Simulation summary

1. BaSrNiSbO6 [F-43m]: r2SCAN (remark: doubtful: the cell and its end members may not have kept one structure) E_mix (ref. Ba2NiSbO6 and Sr2NiSbO6, both Fm-3m) 8.164 meV per atom